Calculated properties

## MoRu$_2$Si (P4/mmm)
PET-MAD-S 1.6 (machine-learned potential) results
formation energy: -0.3 eV/atom

## La$_4$S$_2$TeSeH$_4$ (C2/m), (001) in-plane biaxial strain of +2.4%, no out-of-plane cell relaxation
DFT-r2SCAN results
mean distance to the nearest neighbour: 2.638 Å
shortest distance from La to its first shell of neighbours: 2.366 Å
longest distance from La to its first shell of neighbours: 2.443 Å

## Cd$_4$Te$_3$Se (Amm2)
DFT (LDA) results
theoretical band gap: 0.3 eV

## Mg$_2$HgGe (Fm-3m)
DFT-PBEsol results
lowest optical phonon at the zone centre (negative if imaginary): 75.30 cm⁻¹